{"compound": "InTh4Te3(111)", "space_group": "No. 229", "method": "r²SCAN+rVV10", "surface energy [J/m²]": 1.18}
{"compound": "Ca10(AsO4)6(O2)", "space_group": "P-3", "method": "DFT-HSE06", "calculated band gap [eV]": 4.50}